Computed values

AgAu2CaIn3Y2 (space group Ima2) was studied in BEEF-vdW (remark: doubtful: it includes the strain energy of another functional's geometry), where its formation energy per atom equals -0.6 eV per atom.

Within PET-OMat-S (machine-learned potential), Au2In4Sn (space group I4mm) is found to have a formation energy per atom of -0.1 eV per atom.

CH4 (space group I-43m) was studied in r²SCAN+D3(BJ), where its formation energy per atom equals -0.3 eV per atom.

Within WC, Cd6MgSe5Te2 (space group R3m) (remark: doubtful: it includes the strain energy of another functional's geometry) is found to have a formation energy per atom of -0.5 eV per atom.